DFT results

Crystal & Symmetry & System & Functional & Remark & Isotropic ¹⁷⁷Hf hyperfine coupling a [MHz] & Axial ¹⁷⁷Hf hyperfine coupling b (A∥ = a + 2b) [MHz] \\
\hline
HfO2 & Pca21 & Si on Hf's site next to Y on Hf's site, charge 0, spin 1/2, about C1 symmetry, nucleus: Hf with 7 O at 2.03 to 2.37 Å, 2.05 Å from the atom with the most spin & r2SCAN on HSE06 geometries & a lower, rearranged state exists; the electron may be partly the host's own; the isotropic part lacks core polarization & -15.2 & -0.48 \\